| Compound | Method | Minimum distance across the interface d_min [Å] |
|---|---|---|
| Ta2Se(001)/ZrSi2(010) | r²SCAN+rVV10 | 2.66 |